Simulation summary

Rb₃AuO₂ (rubidium gold oxide) [R3̄c] | MACE-MPA-0+D3(BJ) (machine-learned potential) | G_Hill 9.60 GPa | Young's modulus E in the Hill approximation 25.90 GPa | c11 35.54 GPa | c12 20.61 GPa | c13 21.71 GPa | c33 71.07 GPa
PtIrSi (platinum iridium silicide) [F4̄3m] | SevenNet-l3i5 (machine-learned potential) | G_Hill 46.69 GPa | Young's modulus E in the Hill approximation 131.3 GPa | c11 295.2 GPa | c12 201.2 GPa | c44 46.47 GPa | Poisson's ratio (Voigt–Reuss–Hill average) 0.406
TaNbV4 [F-43m] | SevenNet-0 (machine-learned potential) | G_Hill 47.26 GPa | Young's modulus E in the Hill approximation 131.8 GPa | c11 265.3 GPa | c12 179.3 GPa | c44 50.34 GPa | Poisson's ratio (Voigt–Reuss–Hill average) 0.394
YScAl₂O₆ (yttrium scandium aluminum oxide) [P3̄m1] | MACE-MPA-0 (machine-learned potential) | G_Hill 85.92 GPa | Young's modulus E in the Hill approximation 221.2 GPa | c11 252.6 GPa | c12 121.0 GPa | c13 138.4 GPa | c33 263.6 GPa
gallium antimonide, on the lattice of InSb | DFT-PBEsol | G_Hill 21.89 GPa | Young's modulus E in the Hill approximation 45.79 GPa | c11 41.19 GPa | c12 4.61 GPa | c44 24.69 GPa | Poisson's ratio (Voigt–Reuss–Hill average) 0.046; vs expt.: unstrained GaSb (phase not stated): shear modulus = 34.2 GPa (isotropic average); unstrained GaSb (sphalerite, F-43m): Young's modulus = 76 GPa, Poisson's ratio = 0.3
γ-gallium selenide | r2SCAN+D3(BJ) | G_Hill 19.69 GPa | Young's modulus E in the Hill approximation 48.78 GPa | c11 104.5 GPa | c12 26.60 GPa | c13 9.57 GPa
BaSr₂Nb₃O₉ (barium strontium niobium oxide) [P4/mmm] | MACE-MPA-0 (machine-learned potential) | G_Hill 73.62 GPa | Young's modulus E in the Hill approximation 192.4 GPa | c11 319.4 GPa | c12 90.33 GPa | c13 89.13 GPa | c33 317.3 GPa
Sn₂GeS₃ [P3̄m1] | PET-OMat-S (machine-learned potential) | G_Hill 28.10 GPa | Young's modulus E in the Hill approximation 72.24 GPa | c11 90.67 GPa | c12 28.94 GPa | c13 46.28 GPa | c33 81.05 GPa
TaCrMo₄N₆ (tantalum chromium molybdenum nitride) [P3m1] | PET-OMat-S (machine-learned potential) | G_Hill 191.9 GPa | Young's modulus E in the Hill approximation 479.0 GPa | c11 471.6 GPa | c12 174.7 GPa | c13 232.3 GPa | c33 700.0 GPa
Pb₃CdSSe₃ [R3m] | PET-OMAD-S (machine-learned potential) | G_Hill 20.94 GPa | Young's modulus E in the Hill approximation 55.67 GPa | c11 79.16 GPa | c12 39.68 GPa | c13 44.51 GPa | c33 73.23 GPa
CuCd3Zn4O8 [Cm] | MACE-MPA-0 (machine-learned potential) | G_Hill 26.32 GPa | Young's modulus E in the Hill approximation 72.92 GPa | Poisson's ratio (Voigt–Reuss–Hill average) 0.385 | longitudinal acoustic velocity (polycrystalline average) 4.880 km s⁻¹ | polycrystalline shear wave velocity 2.109 km s⁻¹ | ΘD (elastic) 295.3 K
Ge₃SSe₂ [P3̄m1] | MACE-MPA-0 (machine-learned potential) | G_Hill 32.81 GPa | Young's modulus E in the Hill approximation 84.07 GPa | c11 106.0 GPa | c12 34.74 GPa | c13 51.64 GPa | c33 88.31 GPa
cubic calcium titanate [Pm3̄m] | DFT-PBEsol | G_Hill 110.8 GPa | Young's modulus E in the Hill approximation 278.1 GPa | c11 366.3 GPa | c12 100.8 GPa | c44 98.21 GPa; vs expt.: CaTiO3 (perovskite, Pnma): shear modulus = 104 GPa
K₂Na₃I₅ (potassium sodium iodide) [I4/mmm] | PET-MAD-S 1.6 (machine-learned potential) | G_Hill 8.84 GPa | Young's modulus E in the Hill approximation 22.21 GPa | c11 25.41 GPa | c12 13.00 GPa | c13 5.81 GPa | c33 36.54 GPa
Y₂MnCoO₆ (yttrium manganese cobalt oxide) [P6̄m2] | MACE-MPA-0 (machine-learned potential) (remark: not the ground state) | G_Hill 50.62 GPa | Young's modulus E in the Hill approximation 136.0 GPa | c11 181.6 GPa | c12 114.7 GPa | c13 127.1 GPa | c33 213.1 GPa
Ga₂Al₂SbPAs₂ [Aem2] | GFN1-xTB (tight binding) | G_Hill 26.73 GPa | Young's modulus E in the Hill approximation 70.46 GPa | maximum phonon frequency at Γ (simulation cell) 386.7 1/cm | energy relative to the ordered Fmm2 structure 7.327 meV atom⁻¹ | Poisson's ratio (Voigt–Reuss–Hill average) 0.318 | estimated Vickers hardness (empirical correlation) 4.037 GPa